Calculated properties

Compound	Symmetry	System	Functional	Theoretical energy gap [eV]
Cs3H2F	Immm	-	DSH	5.6
MgSc$_{2}$Zn	P4/mmm, No. 123	-	HSE	0.0
CaPdAgSi$_{2}$	-	(100)-oriented film, about 10 Å thick	TM	0.0
MnP-type ZrTe	-	-	optB86b-vdW	0.0